Computed values

compound	space group	system	theory	formation energy [eV]
InGaSSe	P3m1, #156	neutral selenium-site vacancy ($\mathrm{V_{Se}}$) (next to 3 Ga), relative to the pure elements, supercell of 32 atoms	PET-OMat-S+D3(BJ) (machine-learned potential)	2.91
In$_5$GaPAs$_5$	P3m1, #156	neutral antisite arsenic on the indium sublattice ($\mathrm{As_{In}}$) (site 5 of 5), relative to the pure elements, supercell of 36 atoms	r2SCAN meta-GGA	2.06